Calculated properties

Crystal, Case, Theory, Remark, Total spin magnetic moment [μB]
isolated Ag atom dissolved in a-SiOₓ of composition x = 1.5, "total cell charge -1, mean over cells of the lowest-energy site", r2SCAN meta-GGA, the glass is a bond-switching model, 0.0